compound & space group & functional & bulk modulus [GPa] \\
\hline
cubic perovskite BaO$_{3}$V & - & DFT-r2SCAN & 187 \\
CaP$_{10}$Si$_{7}$ & P1, #1 & DFT-r2SCAN & 51 \\
P$_{2}$Sc$_{3}$ & Pnma, #62 & DFT-r2SCAN & 99 \\
Hf$_{4}$Ni$_{3}$P$_{8}$ & P$\bar{4}$m2, #115 & DFT-r2SCAN & 162 \\